Relaxed structures from a DFT study of the reaction O-Hf(OtBu)3* + H2O → O-Hf(OH)(OtBu)2* + tBuOH (co-reactant's ligand exchange; following O-H* + Hf(OtBu)4 → O-Hf(OtBu)3* + tBuOH; the grafted Hf is bonded to two O of the surface) on hydroxylated monoclinic HfO2(-111), with 2.3 terminal OH and 2.3 bridging OH per nm²

They can include metastable forms and reference structures, such as a clean host or a free molecule. Learned potentials proposed many of the starting structures, and made any amorphous part.

A slab (C8H30Hf37O81), relaxed in r2SCAN+rVV10 with the first 45 atoms held:
156
Lattice="11.8704 0 0 -4.9449 11.0328 0 0 0 30" pbc="T T F"
H 5.751 0.775 6.004
H 0.148 4.439 6
H 6.411 8.122 6.001
O 6.536 0.742 6.556
O 0.933 4.409 6.553
O 7.196 8.091 6.554
H 7.313 2.317 6.789
H 1.708 5.995 6.787
H -3.897 9.674 6.787
O 7.827 3.063 7.194
O 2.221 6.74 7.193
O -3.384 10.418 7.194
O 10.59 0.437 7.717
O 4.985 4.115 7.717
O -0.62 7.793 7.717
O 4.18 0.523 7.891
O -1.425 4.201 7.891
O 4.84 7.878 7.891
O 1.743 1.992 8.309
Hf 9.5 2.307 8.263
O 8.008 5.67 8.308
Hf 3.895 5.984 8.263
O 2.403 9.348 8.307
Hf -1.71 9.662 8.263
Hf 6.26 0.164 8.485
O 8.253 0.694 8.528
Hf 3.756 2.563 8.468
Hf 0.655 3.841 8.484
O 2.648 4.372 8.528
Hf -1.849 6.241 8.467
Hf 6.92 7.519 8.484
O -2.957 8.05 8.527
Hf 4.416 9.918 8.467
Hf 0.508 0.409 8.787
Hf 6.774 4.087 8.787
Hf 1.168 7.764 8.787
O 5.817 2.115 9.188
O 0.213 5.793 9.187
O 6.478 9.47 9.187
O -0.555 2.245 9.378
O 5.71 5.923 9.378
O 0.105 9.6 9.378
O 8.502 3.201 9.729
O 2.897 6.879 9.728
O -2.708 10.556 9.728
O 3.692 2.767 10.427
O 4.372 10.136 10.424
O -1.894 6.466 10.454
O 6.606 0.158 10.771
O 1.012 3.849 10.805
O 7.298 7.499 10.821
O 0.207 0.292 10.94
O 6.471 3.99 10.944
O 0.856 7.652 10.952
Hf 5.495 1.975 11.273
Hf -0.126 5.668 11.322
Hf 6.163 9.327 11.289
Hf -0.269 2.284 11.531
O 4.885 7.773 11.55
O 4.215 0.407 11.597
O -1.389 4.086 11.567
Hf 5.987 5.972 11.595
Hf 0.388 9.641 11.572
O 9.639 1.687 11.691
O 4.008 5.367 11.683
Hf 2.914 7.204 11.726
O -1.579 9.009 11.729
Hf 8.506 3.502 11.753
Hf -2.688 10.83 11.753
Hf 8.36 0.133 11.955
Hf 2.756 3.804 11.98
Hf -2.828 7.436 12.047
O 1.769 1.773 12.337
O 2.431 9.188 12.304
O 8.023 5.471 12.388
O 7.227 1.957 12.485
O -3.973 9.297 12.537
O 1.638 5.662 12.556
O 4.536 2.98 12.809
O 5.202 10.336 12.828
O -1.083 6.537 12.949
O -0.24 2.642 13.564
O 5.97 6.267 13.624
O 0.387 9.93 13.591
O 3.275 7.283 13.825
O 8.823 3.496 13.895
O 8.053 0.026 14.049
O -2.381 10.877 13.962
O 2.377 3.67 14.06
O -3.168 7.335 14.168
Hf 2.132 9.078 14.448
Hf 1.498 1.687 14.459
Hf 7.699 5.37 14.509
Hf 2.083 5.714 14.711
O 5.624 1.391 14.771
Hf 7.612 1.94 14.803
Hf 4.511 3.209 14.75
O 0.898 7.477 14.811
O 6.216 8.746 14.818
Hf -3.694 9.287 14.77
Hf 5.144 10.584 14.782
O 0.225 0.11 14.913
Hf -1.257 3.449 15.048
O 6.528 3.766 15.002
Hf -1.069 6.825 14.982
Hf -0.587 10.907 15.123
O 0.159 5.075 15.157
O 4.095 5.14 15.174
Hf 4.873 7.161 15.187
O 9.691 1.601 15.427
O 3.251 1.759 15.542
O 9.519 5.232 15.537
O -1.503 8.893 15.453
O 3.909 9.117 15.562
O 0.405 2.542 16.129
O 1.159 10.009 16.073
O 6.649 6.375 16.155
O 2.978 6.746 16.441
H 1.653 10.732 16.526
H 7.157 7.101 16.564
O 7.357 1.35 16.739
H 0.913 3.169 16.651
H 2.526 7.507 16.824
O -3.769 8.875 16.769
H 8.172 1.311 17.246
O -1.206 10.799 17.198
O -1.088 7.097 17.346
Hf -2.017 8.93 17.533
H 3.415 0.59 17.572
H -0.962 4.329 17.558
H 0.636 5.108 17.699
C -0.318 4.933 18.198
H 8.866 5.512 18.246
C -0.996 6.249 18.53
C -2.41 5.975 19.037
H 1.275 0.662 19.057
H -0.146 4.369 19.116
H 0.853 7.17 19.158
H 6.804 9.618 19.295
H -2.902 6.897 19.36
O -2.471 9.351 19.374
C -0.145 6.987 19.562
H -0.598 7.939 19.848
H 9.485 5.301 19.896
C 1.732 0.485 20.035
H 2.762 0.849 20.019
C 7.208 9.488 20.301
C -3.234 10.023 20.357
H -0.044 6.389 20.47
H 7.195 8.423 20.541
H 1.177 1.059 20.78
H 6.564 10.009 21.013
C -2.601 9.752 21.717
H -1.573 10.119 21.736
H -2.587 8.678 21.912
H -3.161 10.24 22.517

A slab (C8H30Hf37O81), relaxed in r2SCAN+rVV10 with the first 45 atoms held:
156
Lattice="11.8704 0 0 -4.9449 11.0328 0 0 0 30" pbc="T T F"
H 5.751 0.775 6.004
H 0.148 4.439 6
H 6.411 8.122 6.001
O 6.536 0.742 6.556
O 0.933 4.409 6.553
O 7.196 8.091 6.554
H 7.313 2.317 6.789
H 1.708 5.995 6.787
H -3.897 9.674 6.787
O 7.827 3.063 7.194
O 2.221 6.74 7.193
O -3.384 10.418 7.194
O 10.59 0.437 7.717
O 4.985 4.115 7.717
O -0.62 7.793 7.717
O 4.18 0.523 7.891
O -1.425 4.201 7.891
O 4.84 7.878 7.891
O 1.743 1.992 8.309
Hf 9.5 2.307 8.263
O 8.008 5.67 8.308
Hf 3.895 5.984 8.263
O 2.403 9.348 8.307
Hf -1.71 9.662 8.263
Hf 6.26 0.164 8.485
O 8.253 0.694 8.528
Hf 3.756 2.563 8.468
Hf 0.655 3.841 8.484
O 2.648 4.372 8.528
Hf -1.849 6.241 8.467
Hf 6.92 7.519 8.484
O -2.957 8.05 8.527
Hf 4.416 9.918 8.467
Hf 0.508 0.409 8.787
Hf 6.774 4.087 8.787
Hf 1.168 7.764 8.787
O 5.817 2.116 9.188
O 0.213 5.793 9.187
O 6.478 9.47 9.187
O -0.556 2.245 9.378
O 5.71 5.923 9.378
O 0.104 9.6 9.378
O 8.502 3.201 9.728
O 2.897 6.879 9.728
O -2.708 10.556 9.728
O 3.695 2.772 10.43
O -1.895 6.469 10.447
O 4.371 10.137 10.425
O 6.607 0.162 10.773
O 1.018 3.845 10.803
O 7.297 7.498 10.817
O 0.206 0.293 10.941
O 6.473 3.991 10.946
O 0.857 7.655 10.955
Hf 5.495 1.976 11.274
Hf -0.121 5.666 11.31
Hf 6.164 9.326 11.288
Hf -0.269 2.285 11.527
O -1.39 4.084 11.546
O 4.885 7.773 11.547
O 4.212 0.41 11.587
Hf 5.987 5.973 11.597
Hf 0.386 9.649 11.584
O 9.638 1.689 11.696
O 4.01 5.367 11.688
Hf 2.912 7.205 11.728
O -1.575 9.008 11.739
Hf 8.507 3.506 11.752
Hf -2.687 10.827 11.758
Hf 8.362 0.134 11.954
Hf 2.758 3.804 11.985
Hf -2.83 7.435 12.04
O 1.77 1.772 12.338
O 2.425 9.192 12.307
O 8.025 5.475 12.39
O 7.225 1.959 12.494
O -3.977 9.293 12.536
O 1.639 5.658 12.554
O 4.543 2.976 12.819
O 5.203 10.331 12.828
O -1.088 6.519 12.919
O -0.234 2.668 13.555
O 5.977 6.271 13.628
O 0.388 9.979 13.607
O 3.287 7.285 13.821
O 8.826 3.505 13.891
O 8.059 0.032 14.047
O -2.384 10.865 13.961
O 2.38 3.676 14.067
O -3.149 7.347 14.17
Hf 2.134 9.09 14.444
Hf 1.491 1.684 14.451
Hf 7.705 5.375 14.514
Hf 2.089 5.718 14.713
O 0.9 7.488 14.748
O 5.638 1.398 14.836
Hf 7.624 1.944 14.798
Hf 4.514 3.206 14.759
O 6.224 8.752 14.831
Hf -3.685 9.296 14.782
Hf 5.148 10.585 14.78
O 0.224 0.118 14.915
Hf -1.058 6.84 14.942
Hf -1.251 3.46 15.046
O 6.538 3.769 15.008
O 0.171 5.087 15.197
O 4.101 5.14 15.183
Hf 4.876 7.167 15.187
Hf -0.592 10.913 15.18
O 9.707 1.612 15.415
O 3.245 1.728 15.489
O -2.341 5.237 15.538
O -1.491 8.924 15.455
O 3.911 9.123 15.559
O 0.406 2.573 16.14
O 1.18 10.011 16.087
O 6.655 6.38 16.16
O 2.974 6.76 16.43
H 1.707 10.729 16.514
H 0.924 3.257 16.576
H 7.16 7.102 16.576
O 7.431 1.312 16.741
H 2.519 7.511 16.828
O -3.738 8.906 16.788
O -0.984 7.095 17.139
H 8.273 1.277 17.203
O -1.18 10.776 17.353
H 5.423 1.871 17.542
Hf -1.974 8.875 17.531
H 3.773 2.589 17.588
H -1.07 6.324 17.703
C 4.505 1.986 18.124
H 1.858 1.233 18.366
C 3.921 0.633 18.513
H 4.769 2.519 19.04
H 0.914 10.855 18.995
C 2.534 0.82 19.117
H 8.188 6.15 19.317
O -2.297 8.404 19.382
H -2.819 10.905 19.478
C -0.06 10.974 19.473
H 7.116 7.519 19.639
H -0.437 9.995 19.777
H 2.579 1.506 19.966
C 7.884 6.877 20.075
H -1.363 6.105 20.31
H 5.014 0.542 20.376
C -2.79 7.717 20.514
H 7.452 6.335 20.918
C -1.675 6.832 21.063
H -4.006 9.385 21.152
H -0.809 7.44 21.332
C -3.212 8.752 21.553
H -2.364 9.386 21.82
H -2.006 6.286 21.948
H -3.581 8.268 22.459

A slab (C8H30Hf37O81), relaxed in r2SCAN+rVV10 with the first 45 atoms held:
156
Lattice="11.8704 0 0 -4.9449 11.0328 0 0 0 30" pbc="T T F"
H 5.751 0.775 6.004
H 0.148 4.439 6
H 6.411 8.122 6.001
O 6.536 0.742 6.556
O 0.933 4.409 6.553
O 7.196 8.091 6.554
H 7.313 2.317 6.789
H 1.708 5.995 6.787
H -3.897 9.674 6.787
O 7.827 3.063 7.194
O 2.221 6.74 7.193
O -3.384 10.418 7.194
O 10.59 0.437 7.717
O 4.985 4.115 7.717
O -0.62 7.793 7.717
O 4.18 0.523 7.891
O -1.425 4.201 7.891
O 4.84 7.878 7.891
O 1.743 1.992 8.309
Hf 9.5 2.307 8.263
O 8.008 5.67 8.308
Hf 3.895 5.984 8.263
O 2.403 9.348 8.307
Hf -1.71 9.662 8.263
Hf 6.26 0.164 8.485
O 8.253 0.694 8.528
Hf 3.756 2.563 8.468
Hf 0.655 3.841 8.484
O 2.648 4.372 8.528
Hf -1.849 6.241 8.467
Hf 6.92 7.519 8.484
O -2.957 8.05 8.527
Hf 4.416 9.918 8.467
Hf 0.508 0.409 8.787
Hf 6.774 4.087 8.787
Hf 1.168 7.764 8.787
O 5.817 2.115 9.188
O 0.213 5.793 9.187
O 6.478 9.47 9.187
O -0.555 2.245 9.378
O 5.71 5.923 9.378
O 0.105 9.6 9.378
O 8.502 3.201 9.729
O 2.897 6.879 9.728
O -2.708 10.556 9.728
O 3.696 2.772 10.43
O -1.895 6.469 10.447
O 4.371 10.137 10.425
O 6.607 0.162 10.774
O 1.018 3.846 10.803
O 7.297 7.498 10.816
O 0.206 0.294 10.941
O 6.473 3.991 10.946
O 0.857 7.655 10.955
Hf 5.495 1.976 11.274
Hf -0.121 5.666 11.31
Hf 6.164 9.326 11.288
Hf -0.269 2.286 11.527
O -1.39 4.084 11.546
O 4.884 7.773 11.547
O 4.213 0.409 11.586
Hf 5.986 5.973 11.596
Hf 0.386 9.649 11.585
O 9.638 1.688 11.696
O 4.009 5.366 11.687
Hf 2.912 7.205 11.728
O -1.575 9.009 11.74
Hf 8.507 3.506 11.752
Hf -2.687 10.828 11.758
Hf 8.361 0.134 11.954
Hf 2.758 3.804 11.985
Hf -2.83 7.435 12.039
O 1.77 1.773 12.338
O 2.425 9.192 12.308
O 8.025 5.475 12.389
O 7.225 1.959 12.495
O -3.977 9.294 12.534
O 1.639 5.658 12.555
O 4.542 2.975 12.819
O 5.202 10.332 12.828
O -1.088 6.519 12.92
O -0.234 2.669 13.555
O 5.976 6.27 13.627
O 0.388 9.979 13.608
O 3.287 7.285 13.822
O 8.826 3.506 13.891
O 8.059 0.032 14.048
O -2.383 10.867 13.961
O 2.38 3.675 14.068
O -3.15 7.346 14.168
Hf 2.134 9.09 14.446
Hf 1.491 1.685 14.451
Hf 7.705 5.374 14.513
Hf 2.089 5.717 14.713
O 5.637 1.397 14.839
Hf 7.624 1.944 14.798
Hf 4.514 3.205 14.759
O 0.9 7.488 14.75
O 6.224 8.752 14.828
Hf -3.684 9.297 14.777
Hf 5.148 10.585 14.78
O 0.224 0.119 14.913
Hf -1.058 6.841 14.943
Hf -1.251 3.461 15.045
O 6.537 3.768 15.006
O 0.171 5.088 15.198
O 4.101 5.139 15.183
Hf 4.876 7.167 15.187
Hf -0.593 10.911 15.183
O 9.707 1.612 15.414
O 3.244 1.729 15.494
O -2.341 5.237 15.538
O -1.494 8.923 15.453
O 3.911 9.123 15.56
O 0.405 2.574 16.141
O 1.179 10.011 16.089
O 6.655 6.38 16.158
O 2.976 6.76 16.431
H 1.706 10.727 16.517
H 0.924 3.259 16.574
H 7.161 7.102 16.572
O 7.433 1.312 16.741
H 2.521 7.513 16.826
O -3.743 8.909 16.781
O -0.989 7.096 17.144
H 8.277 1.276 17.201
O -1.183 10.769 17.358
Hf -1.983 8.871 17.533
H 5.449 1.831 17.585
H 3.816 2.585 17.582
H -1.079 6.324 17.707
C 4.518 1.968 18.142
H 1.845 1.266 18.286
C 3.891 0.632 18.517
C 2.486 0.847 19.066
H 4.767 2.5 19.062
H 8.058 6.178 19.074
H 0.845 10.81 19.077
H 6.998 7.587 19.204
O -2.375 8.391 19.372
H -2.897 10.942 19.418
C -0.143 10.959 19.518
C 7.658 6.923 19.767
H -0.555 9.992 19.819
H 2.51 1.54 19.911
H 4.913 0.532 20.42
H -1.692 6.069 20.449
C -3.081 7.726 20.403
H 7.068 6.404 20.524
H 7.538 9.436 20.816
C -2.107 6.81 21.137
C -3.642 8.782 21.351
H -1.282 7.392 21.553
H -2.833 9.391 21.76
H -2.605 6.279 21.95
H 7.691 8.316 22.179

A slab (C12H40Hf37O82), relaxed in r2SCAN+rVV10 with the first 45 atoms held:
171
Lattice="11.8704 0 0 -4.9449 11.0328 0 0 0 30" pbc="T T F"
H 5.751 0.775 6.004
H 0.148 4.439 6
H 6.411 8.122 6.001
O 6.536 0.742 6.556
O 0.933 4.409 6.553
O 7.196 8.091 6.554
H 7.313 2.317 6.789
H 1.708 5.995 6.787
H -3.897 9.674 6.787
O 7.827 3.063 7.194
O 2.221 6.74 7.193
O -3.384 10.418 7.194
O 10.59 0.437 7.717
O 4.985 4.115 7.717
O -0.62 7.793 7.717
O 4.18 0.523 7.891
O -1.425 4.201 7.891
O 4.84 7.878 7.891
O 1.743 1.992 8.309
Hf 9.5 2.307 8.263
O 8.008 5.67 8.308
Hf 3.895 5.984 8.263
O 2.403 9.348 8.307
Hf -1.71 9.662 8.263
Hf 6.26 0.164 8.485
O 8.253 0.694 8.528
Hf 3.756 2.563 8.468
Hf 0.655 3.841 8.484
O 2.648 4.372 8.528
Hf -1.849 6.241 8.467
Hf 6.92 7.519 8.484
O -2.957 8.05 8.527
Hf 4.416 9.918 8.467
Hf 0.508 0.409 8.787
Hf 6.774 4.087 8.787
Hf 1.168 7.764 8.787
O 5.817 2.115 9.188
O 0.213 5.793 9.187
O 6.478 9.47 9.187
O -0.555 2.245 9.378
O 5.71 5.923 9.378
O 0.105 9.6 9.378
O 8.502 3.201 9.729
O 2.897 6.879 9.728
O -2.708 10.556 9.728
O 3.701 2.77 10.429
O 4.365 10.136 10.428
O -1.891 6.474 10.452
O 6.615 0.16 10.782
O 1.016 3.853 10.802
O 7.293 7.499 10.82
O 0.204 0.293 10.941
O 6.474 3.986 10.947
O 0.856 7.656 10.954
Hf 5.504 1.971 11.274
Hf -0.125 5.671 11.322
Hf 6.148 9.336 11.304
Hf -0.269 2.286 11.519
O -1.395 4.092 11.543
O 4.219 0.408 11.584
Hf 5.988 5.973 11.588
O 4.88 7.769 11.553
Hf 0.388 9.65 11.586
O 9.638 1.692 11.7
Hf 8.507 3.505 11.749
O 4.008 5.365 11.683
Hf 2.909 7.204 11.724
O -1.574 9.008 11.731
Hf -2.681 10.83 11.748
Hf 8.381 0.123 11.98
Hf 2.76 3.803 11.977
Hf -2.828 7.434 12.038
O 1.777 1.775 12.317
O 2.414 9.188 12.319
O 8.027 5.479 12.38
O 7.23 1.954 12.511
O -3.968 9.292 12.522
O 1.636 5.662 12.555
O 4.546 2.966 12.82
O 5.19 10.315 12.851
O -1.083 6.542 12.955
O -0.222 2.692 13.53
O 5.974 6.248 13.62
O 0.362 9.957 13.622
O 3.263 7.273 13.82
O 8.816 3.533 13.884
O -2.359 10.864 13.942
O 8.052 0.018 14.076
O 2.382 3.672 14.057
O -3.161 7.343 14.175
Hf 1.493 1.686 14.421
Hf 7.704 5.37 14.504
Hf 2.121 9.083 14.451
Hf 2.085 5.711 14.702
Hf -3.694 9.309 14.713
O 0.223 0.125 14.798
Hf 7.627 1.946 14.792
Hf 4.514 3.194 14.758
O 0.89 7.488 14.825
O 6.218 8.728 14.8
O 5.636 1.387 14.861
Hf 5.138 10.595 14.868
Hf -1.251 3.475 15.013
O 6.537 3.763 15.014
Hf -1.074 6.844 14.992
O 0.153 5.096 15.137
O 4.097 5.127 15.173
Hf 4.873 7.154 15.16
Hf -0.598 10.905 15.195
O 9.706 1.645 15.365
O 3.235 1.719 15.494
O -1.571 8.922 15.519
O -2.346 5.249 15.552
O 3.882 9.075 15.568
O 0.402 2.558 16.094
O 1.168 10.008 16.101
O 6.641 6.366 16.165
O 2.991 6.736 16.441
H 1.707 10.722 16.518
H 0.934 3.189 16.588
H 7.146 7.09 16.567
O 7.499 1.27 16.731
H 2.543 7.515 16.791
O -3.85 9.104 16.76
H 6.619 9.935 17.109
O 5.73 10.401 17.117
H 8.358 1.242 17.161
H 4.159 2.651 17.429
H -0.131 4.572 17.449
O -1.071 7.173 17.361
H 5.095 9.746 17.435
O -1.179 10.798 17.402
H 5.651 1.672 17.627
Hf -2.102 8.967 17.59
H 1.194 5.728 17.704
H 1.995 1.683 17.853
C 4.707 1.971 18.083
C 0.299 5.284 18.144
H 9.463 5.032 18.166
C 3.839 0.779 18.472
C -0.733 6.336 18.51
C 2.419 1.237 18.752
H 6.447 8.313 18.91
H 1.789 0.401 19.048
H 4.945 2.532 18.989
H 0.589 4.745 19.049
C -2.002 5.637 18.979
H 0.76 7.74 19.183
H -2.752 6.369 19.268
O -2.89 8.854 19.376
H 0.535 10.779 19.417
H 7.176 6.834 19.538
H 2.407 1.977 19.557
C -0.123 7.236 19.585
C 4.478 0.095 19.677
H -1.797 4.992 19.837
C 6.843 7.837 19.808
H -0.835 7.979 19.944
H 6.954 10.54 19.937
H -1.069 10.283 20.017
H 0.188 6.641 20.447
C -3.887 8.683 20.376
H 4.564 0.797 20.508
H 6.036 7.743 20.537
C -4.433 10.049 20.784
H -3.631 10.69 21.152
H -2.856 7.025 21.331
C -3.252 8.007 21.59
H 6.698 9.935 21.58
H -2.433 8.619 21.972
H 7.883 7.88 22.386

A slab (C12H40Hf37O82), relaxed in r2SCAN+rVV10 with the first 45 atoms held:
171
Lattice="11.8704 0 0 -4.9449 11.0328 0 0 0 30" pbc="T T F"
H 5.751 0.775 6.004
H 0.148 4.439 6
H 6.411 8.122 6.001
O 6.536 0.742 6.556
O 0.933 4.409 6.553
O 7.196 8.091 6.554
H 7.313 2.317 6.789
H 1.708 5.995 6.787
H -3.897 9.674 6.787
O 7.827 3.063 7.194
O 2.221 6.74 7.193
O -3.384 10.418 7.194
O 10.59 0.437 7.717
O 4.985 4.115 7.717
O -0.62 7.793 7.717
O 4.18 0.523 7.891
O -1.425 4.201 7.891
O 4.84 7.878 7.891
O 1.743 1.992 8.309
Hf 9.5 2.307 8.263
O 8.008 5.67 8.308
Hf 3.895 5.984 8.263
O 2.403 9.348 8.307
Hf -1.71 9.662 8.263
Hf 6.26 0.164 8.485
O 8.253 0.694 8.528
Hf 3.756 2.563 8.468
Hf 0.655 3.841 8.484
O 2.648 4.372 8.528
Hf -1.849 6.241 8.467
Hf 6.92 7.519 8.484
O -2.957 8.05 8.527
Hf 4.416 9.918 8.467
Hf 0.508 0.409 8.787
Hf 6.774 4.087 8.787
Hf 1.168 7.764 8.787
O 5.817 2.115 9.188
O 0.213 5.793 9.187
O 6.478 9.47 9.187
O -0.555 2.245 9.378
O 5.71 5.923 9.378
O 0.105 9.6 9.378
O 8.502 3.201 9.729
O 2.897 6.879 9.728
O -2.708 10.556 9.728
O 3.706 2.778 10.425
O -1.885 6.488 10.449
O 4.369 10.155 10.427
O 6.624 0.163 10.788
O 1.018 3.85 10.801
O 7.296 7.509 10.812
O 0.202 0.297 10.945
O 6.471 3.987 10.951
O 0.858 7.658 10.955
Hf 5.51 1.97 11.27
Hf -0.124 5.672 11.321
Hf 6.15 9.339 11.298
Hf -0.274 2.292 11.538
O -1.397 4.093 11.514
O 4.873 7.768 11.514
O 4.219 0.404 11.551
Hf 5.99 5.985 11.586
Hf 0.392 9.656 11.586
O 9.641 1.692 11.723
Hf 8.508 3.514 11.74
O 4.02 5.352 11.708
Hf 2.913 7.197 11.723
O -1.561 9.017 11.749
Hf -2.681 10.836 11.75
Hf 8.381 0.124 11.998
Hf 2.756 3.795 11.972
Hf -2.825 7.449 12.03
O 1.77 1.779 12.319
O 2.418 9.183 12.313
O 8.031 5.497 12.358
O 7.235 1.963 12.516
O 1.638 5.654 12.55
O -3.963 9.298 12.521
O 4.503 2.879 12.822
O -1.087 6.535 12.949
O 5.166 10.271 12.85
O -0.207 2.749 13.554
O 5.999 6.348 13.604
O 0.404 10.027 13.634
O 3.282 7.267 13.815
O 8.867 3.567 13.855
O -2.314 10.885 13.944
O 8.029 0.023 14.113
O 2.394 3.674 14.063
O -3.142 7.374 14.168
Hf 1.503 1.694 14.418
Hf 2.157 9.07 14.431
Hf 7.725 5.403 14.468
O 0.24 0.127 14.675
Hf 4.514 3.206 14.742
O 6.488 3.823 14.707
Hf 2.082 5.704 14.705
Hf -3.666 9.33 14.727
Hf 7.68 2.034 14.767
O 0.894 7.482 14.761
O 6.257 8.731 14.894
Hf 5.139 10.57 14.86
Hf -1.061 6.853 14.98
O 5.715 1.43 15.092
Hf -1.277 3.469 15.057
O 9.739 1.567 15.242
O 0.161 5.085 15.166
O 4.111 5.128 15.18
Hf 4.885 7.16 15.17
Hf -0.566 10.923 15.208
O 3.245 1.719 15.521
O -2.333 5.285 15.524
O -1.539 8.944 15.528
O 3.887 9.056 15.558
O 0.359 2.467 16.145
O 1.159 9.892 16.114
O 6.641 6.294 16.166
O 2.957 6.718 16.438
H 7.145 6.985 16.619
O 8.003 2.715 16.662
H 0.885 3.057 16.695
H 2.504 7.488 16.799
O -3.79 9.232 16.783
H 1.663 10.348 16.791
H 7.363 3.341 17.014
O 5.868 10.733 17.037
H 11.145 0.613 17.052
H 6.679 10.158 17.097
H 4.59 2.506 17.396
H -0.229 4.551 17.401
O -1.08 7.175 17.384
O -1.045 10.787 17.436
Hf -2.057 8.996 17.608
H 5.993 1.456 17.685
H 1.105 5.644 17.801
H 2.352 1.817 17.989
H 9.353 5.005 18.03
C 5.064 1.833 18.111
C 0.171 5.209 18.164
C 4.11 0.719 18.52
C -0.849 6.278 18.515
C 2.753 1.314 18.87
C -2.175 5.617 18.866
H 5.314 2.418 18.998
H 0.381 4.615 19.056
H 8.939 6.372 19.074
H 2.055 0.534 19.173
H 0.65 7.589 19.349
H 6.438 9.141 19.252
O -2.792 8.987 19.421
H 0.777 10.608 19.386
H 2.844 2.038 19.684
C -0.27 7.093 19.672
H -4.808 10.734 19.68
C -0.201 10.995 19.683
H -2.075 4.984 19.752
H -0.974 7.837 20.039
H -0.829 10.166 20.006
C 6.886 9.726 20.056
H 7.361 7.079 20.305
H 4.887 0.626 20.538
H -0.019 6.433 20.505
C -3.688 9.074 20.524
H 6.17 9.789 20.878
C 7.883 7.675 21.055
H -3.067 7.159 21.334
H -2.811 10.912 21.287
C -3.032 9.901 21.63
H 7.245 7.742 21.938
H -2.1 9.434 21.953
H -3.697 9.971 22.492
